Computed values

DFT-HSE06 gives hexagonal KScTe2 in #194 a calculated band gap of 1.63 eV.
DFT-HSE06 gives orthorhombic Mg3Cr2F12 in #18 a calculated band gap of 5.07 eV.
DD-r2SCANH with spin-orbit coupling gives orthorhombic Cs5RbPtTe2 in #62 a calculated band gap of 3.20 eV.
DFT-HSE06 predicts that tetragonal NaBaHfSbO6 in #134 has a calculated band gap of 5.34 eV.
DFT-HSE06 gives cubic NaLi3O2 in #206 a calculated band gap of 5.48 eV.
r2SCANh gives CuPt-type InGaP2 a calculated band gap of 1.60 eV. In experiments on InGaP2 (R3m), the band gap is 1.85 eV (CuPt-ordered, 298 K, ordered alloy, smallest gap observed).
DFT-r2SCAN gives cubic CoNiSb in #216 a calculated band gap of 0.00 eV.
r2SCAN+rVV10 gives CsSb in P212121 a calculated band gap of 0.80 eV. Experiment gives it a band gap of 0.8 eV.